r2SCAN run on wurtzite AlN, Ag-on-Al substitution finished: distance from the Ag atom to its nearest neighbour, N (charge +1) = 2.12 Å, displacement of the Ag atom from the lattice site (charge +1) = 0.00 Å, distance from the Ag atom to its nearest neighbour, N (charge 0) = 2.13 Å, displacement of the Ag atom from the lattice site (charge 0) = 0.06 Å, distance from the Ag atom to its nearest neighbour, N (charge -1) = 2.15 Å, displacement of the Ag atom from the lattice site (charge -1) = 0.02 Å
HSE06 run on Al₇N₈Sc (#8), Ag-on-Sc substitution, alloy with an ordered atomic arrangement finished: distance from the Ag atom to its nearest neighbour, N (charge +4) = 2.09 Å, displacement of the Ag atom from the lattice site (charge +4) = 0.71 Å, distance from the Ag atom to its nearest neighbour, N (charge +1) = 2.11 Å, displacement of the Ag atom from the lattice site (charge +1) = 0.04 Å, distance from the Ag atom to its nearest neighbour, N (charge 0) = 2.10 Å, displacement of the Ag atom from the lattice site (charge 0) = 0.08 Å
r2SCAN+rVV10 run on h-BN, Ag interstitial defect finished: distance from the Ag atom to its nearest neighbour, N (charge +1) = 2.19 Å, distance from the Ag atom to its nearest neighbour, B (charge 0) = 2.21 Å, distance from the Ag atom to its nearest neighbour, B (charge -1) = 2.30 Å